DFT results

Calculations on orthorhombic TaTiSi4 [F222, #22] (+4.5% uniaxial strain along [100], other dimensions held) with r2SCAN meta-GGA yield a density of electronic states g(E) within roughly 0.2 eV on either side of the Fermi level of 0.249 states/eV per atom, a strain energy E_s of 31.45 meV atom⁻¹ and a uniaxial tensile stress (negative in compression) of 14.84 GPa.

With GGA-PBEsol, we obtain for orthorhombic Zn3CrAs2Cl2 [Cmm2, #35] (+6.75% shear strain between [010] and [001]) a density of electronic states g(E) within roughly 0.2 eV on either side of the Fermi level of 0.248 states/eV per atom, a spin polarisation near the Fermi level of 82.94 %, a maximum atom-resolved spin moment of 3.297 μB, a strain energy E_s of 7.283 meV atom⁻¹ and a τ_shear of 1.762 GPa.